Sb2RuAlO6 (C2/m) by PW91 -> formation energy from the elements -1.3 eV/atom
ReMoSe4 (P-6m2) by SCAN -> near-Fermi-level density of states (DOS, window half-width ≈ 0.2 eV) 0.509 states/eV per atom